Calculated properties

With HSE06 ΔSCF on r²SCAN+rVV10 geometries, we obtain for a surface O atom (bonded to Si, and to Hf of the adsorbate; 0.3 Å below the adsorbate-free surface's top heavy atom) beside the adsorbed product of the step O-Hf(NEtMe)3* + H2 → O-HfH(NEtMe)2* + HNEtMe (earlier: Hf(NEtMe)4 binds at O-H and loses NEtMe as HNEtMe) on α-cristobalite SiO₂(101) slab with single (Q3) silanols at a coverage of 4.9 nm⁻² (coverage 0.61 per nm²) (remark: its lab check passed, but had no case like this; the product may have lower forms) an O 1s core ionization energy (relative to the vacuum level of the surface with no adsorbate, calibrated using one experimental peak) of 536.47 eV and an O 1s relative binding energy (substrate line set to zero) of -1.48 eV.